Simulation summary

formula; functional; remark; ΔE_rxn (electronic) [eV]; free energy change of the reaction at 200 °C, 1 bar of each gas [eV]; free energy change of the reaction at 300 °C, 1 bar of each gas [eV]; free energy change of the reaction at 400 °C, 1 bar of each gas [eV]
reaction MoOCl4(g) + 2 H2(g) → Mo(s) + 1/2 O2(g) + 4 HCl(g); r2SCAN+rVV10//rev-vdW-DF2; this method missed its lab check, putting depositions too far uphill; 3.17; 2.09; 1.86; 1.64